DFT results

Task: estimate the r2SCAN+D3(BJ) result for ordered SnS₁.₅Se₀.₅ in Cm ((100) biaxial strain, ε = -0.75%).
Answer: calculated E_g^dir 1.545 eV

Q: What does PW91 give for LiAlHf2O6 in Pmm2?
A: The calculated E_g^dir is 2.635 eV.

Task: estimate the GW (G₀W₀@PBE) result for LiPN2 in I-42d (-1.5% biaxial strain in the (001) plane).
Answer: calculated E_g^dir 6.129 eV

Q: What does PBEsol give for Na₂LiS₃ in Amm2 ((001) biaxial strain, ε = -1%)?
A: The calculated E_g^dir is 1.534 eV.